According to PET-OMat-S (machine-learned potential), the Hf-Sc-Ru-Ni compound HfSc₃Ru₆Ni₂ (R3m, no. 160) has an elastic stiffness coefficient c44 of 64.36 GPa, an isotropic Poisson ratio (VRH) of 0.347, a polycrystalline longitudinal elastic wave velocity vl of 5.441 km s⁻¹, a shear sound speed (polycrystalline) of 2.637 km s⁻¹ and a Debye temperature from elastic constants of 352.4 K.
According to EAM (force field), the Fe-Co-Pd-Ni compound Fe₄CoPd₂Ni (P4/mmm, no. 123) has an elastic stiffness coefficient c44 of 80.18 GPa, an isotropic Poisson ratio (VRH) of 0.356, a polycrystalline longitudinal elastic wave velocity vl of 4.867 km s⁻¹, a shear sound speed (polycrystalline) of 2.303 km s⁻¹ and a Debye temperature from elastic constants of 332.5 K.
At the DFT (PBEsol) level, rock-salt NbC (Fm-3m) shows an elastic stiffness coefficient c44 of 174.3 GPa, an isotropic Poisson ratio (VRH) of 0.227, a polycrystalline longitudinal elastic wave velocity vl of 8.772 km s⁻¹, a shear sound speed (polycrystalline) of 5.216 km s⁻¹ and a Debye temperature from elastic constants of 773.3 K. In the lab, it shows a C44 of 150 GPa (rock salt, single crystal), a Poisson's ratio of 0.22 (cubic, 293 K) and a Debye temperature of 742 K (from elastic constants, per gram-atom basis, average or preferred value).
According to PET-OMat-S (machine-learned potential), the Ag-Ni-Bi compound Ag₄Ni₄Bi (I4/mmm, no. 139) has an elastic stiffness coefficient c44 of 39.65 GPa, an isotropic Poisson ratio (VRH) of 0.369, a polycrystalline longitudinal elastic wave velocity vl of 3.792 km s⁻¹, a shear sound speed (polycrystalline) of 1.729 km s⁻¹ and a Debye temperature from elastic constants of 231.6 K.
According to DFT (PBEsol), the barium iron oxide Ba₂Fe₂O₅ (P4/mmm, no. 123) (remark: not the ground state; doubtful) has an elastic stiffness coefficient c44 of 70.23 GPa, an isotropic Poisson ratio (VRH) of 0.247, a polycrystalline longitudinal elastic wave velocity vl of 5.842 km s⁻¹, a shear sound speed (polycrystalline) of 3.386 km s⁻¹ and a Debye temperature from elastic constants of 472.4 K.
At the MACE-MPA-0 (machine-learned potential) level, the Y-Ni-In compound Y₃NiIn₅ (P6̄2m, no. 189) shows an elastic stiffness coefficient c44 of 53.77 GPa, an isotropic Poisson ratio (VRH) of 0.274, a polycrystalline longitudinal elastic wave velocity vl of 3.927 km s⁻¹, a shear sound speed (polycrystalline) of 2.192 km s⁻¹ and a Debye temperature from elastic constants of 252.3 K.
At the MACE-MPA-0 (machine-learned potential) level, the potassium gold phosphide K₅AuP₂ (R3̄m, no. 166) shows an elastic stiffness coefficient c44 of 4.61 GPa, an isotropic Poisson ratio (VRH) of 0.326, a polycrystalline longitudinal elastic wave velocity vl of 3.227 km s⁻¹, a shear sound speed (polycrystalline) of 1.640 km s⁻¹ and a Debye temperature from elastic constants of 175.9 K.
At the MACE-MPA-0 (machine-learned potential) level, Ti2PtNiGe2 (R3m) shows an elastic stiffness coefficient c44 of 54.03 GPa, an isotropic Poisson ratio (VRH) of 0.332, a polycrystalline longitudinal elastic wave velocity vl of 5.224 km s⁻¹, a shear sound speed (polycrystalline) of 2.621 km s⁻¹ and a Debye temperature from elastic constants of 342.4 K.
According to PET-OMat-S (machine-learned potential), Ir2CoRuSi2 (P3m1) has an elastic stiffness coefficient c44 of 98.98 GPa, an isotropic Poisson ratio (VRH) of 0.329, a polycrystalline longitudinal elastic wave velocity vl of 5.259 km s⁻¹, a shear sound speed (polycrystalline) of 2.656 km s⁻¹ and a Debye temperature from elastic constants of 375.3 K.
According to PET-MAD-S 1.6 (machine-learned potential), the yttrium indium aluminum phosphide YIn₂AlP₄ (I4/mmm, no. 139) has an elastic stiffness coefficient c44 of 31.01 GPa, an isotropic Poisson ratio (VRH) of 0.293, a polycrystalline longitudinal elastic wave velocity vl of 5.498 km s⁻¹, a shear sound speed (polycrystalline) of 2.976 km s⁻¹ and a Debye temperature from elastic constants of 360.9 K.
At the PET-OMat-S (machine-learned potential) level, TiRu2RhAl2 (P4mm) shows an elastic stiffness coefficient c44 of 89.47 GPa, an isotropic Poisson ratio (VRH) of 0.280, a polycrystalline longitudinal elastic wave velocity vl of 6.371 km s⁻¹, a shear sound speed (polycrystalline) of 3.520 km s⁻¹ and a Debye temperature from elastic constants of 484.9 K.
At the PET-OMat-S (machine-learned potential) level, the Mg-Al compound Mg₈Al (I4/mmm, no. 139) shows an elastic stiffness coefficient c44 of 20.22 GPa, an isotropic Poisson ratio (VRH) of 0.298, a polycrystalline longitudinal elastic wave velocity vl of 5.705 km s⁻¹, a shear sound speed (polycrystalline) of 3.060 km s⁻¹ and a Debye temperature from elastic constants of 362.8 K.